We ran DFT (r2SCAN) on CuCo3WTa (R3m) and found that its magnetic moment per atom is 1.07 μB/atom.
We ran r²SCANh on CrCu2Se4 (I-42m) (+2% axial strain in the [001] direction) and found that its calculated energy gap is 0.77 eV.